Task: estimate the r²SCAN ΔSCF result for a W atom (bonded to 1 O at 2.12 Å and 10 W at 2.67 to 3.23 Å; in the electrode's outer plane) in a stack of metal-insulator-metal structure with W(110) electrodes and an amorphous Al2O3 dielectric (remark: atoms' shifts narrowly missed their lab check; one small model of the interface; the stack has a lower, rebuilt form).
Answer: W 4f7/2 BE (vs. E_F, calibrated to one measured line) 31.21 eV and ΔE_B(W 4f) relative to the mean line inside the electrode 0.10 eV

Task: estimate the r²SCAN ΔSCF on r²SCAN+rVV10 geometries result for a W atom (in F5W; bonded to 5 F, and to Pt of the surface) of the adsorbed product of the step WF6 → WF5* + F* on clean Pt(111) surface (surface concentration Γ = 0.94 nm⁻²) (remark: its lab check passed, but had no case like this; the program warned about the relaxation's electronic state; its calibration, in a metal, may not carry over; the product may have lower forms; less sure for a transition metal in a compound).
Answer: W 4f7/2 binding energy (referenced to the Fermi level, calibrated to one measured line) 34.71 eV

Q: What does r²SCAN ΔSCF on r²SCAN+rVV10 geometries give for a surface W atom (bonded to 10 W, and to Si and Cl of the adsorbate; 0.1 Å above the adsorbate-free surface's top heavy atom) beside reacted SiCl2 (split into ClSi (on W) and Cl (on W)) on clean W(110) surface (surface concentration Γ = 0.88 nm⁻²) (remark: its lab check passed, but had no case like this; other products may be lower)?
A: The W 4f7/2 binding energy (referenced to the Fermi level, calibrated to one measured line) is 31.21 eV, the W 4f7/2 CLS relative to the substrate component is -0.18 eV, the W 4f7/2 BE shift from the substrate line (initial-state part only) is -0.06 eV and the relaxation contribution to the W 4f7/2 chemical shift with respect to the substrate peak is -0.12 eV.